1. tetragonal BaLi2SiTe4 (I-42m, no. 121), neutral Li_Si center, 32 atoms per supercell: LDA (remark: doubtful: the moment doesn't fit the electron count, so bands are partly filled on this k-mesh) total spin moment ms of the cell 1.427 Bohr magnetons, largest atomic spin magnetic moment 0.094 Bohr magnetons
2. monoclinic Zn2Hg4Se3Te3 (Pm, no. 6), Sb_Te center (next to 4 Hg), site fraction 1/6: HSE06 (remark: doubtful) total spin moment ms of the cell 0.001 Bohr magnetons, largest atomic spin magnetic moment 0.001 Bohr magnetons